First-principles data

Ba2PtAl in R3m; MACE-MPA-0 (machine-learned potential); lowest optical phonon at the zone centre (negative if imaginary) 55.37 cm⁻¹
TaWAl6 in C2/m; MACE-MPA-0 (machine-learned potential); lowest optical phonon at the zone centre (negative if imaginary) 123.2 cm⁻¹
NiCu3Al in I4mm, #107; SevenNet-l3i5 (machine-learned potential); lowest optical phonon at the zone centre (negative if imaginary) 121.6 cm⁻¹
Na2Li2HfS2O2 in C2/m, #12; MACE-MPA-0 (machine-learned potential); lowest optical phonon at the zone centre (negative if imaginary) -134.8 cm⁻¹
Ca2LiGa3Al4 in P-4m2, #115; HSE06; lowest optical phonon at the zone centre (negative if imaginary) 64.52 cm⁻¹
Ta5Au3 in P4/mmm, #123; EAM (force field) (remark: doubtful: it relaxed to a cell whose proportions differ from the given one's by over 8%); lowest optical phonon at the zone centre (negative if imaginary) 22.07 cm⁻¹
KH2PO3Se in Cm, #8; MACE-MPA-0 (machine-learned potential); lowest optical phonon at the zone centre (negative if imaginary) 68.61 cm⁻¹
PtBiSn6 in R-3, #148; PBEsol; lowest optical phonon at the zone centre (negative if imaginary) 18.32 cm⁻¹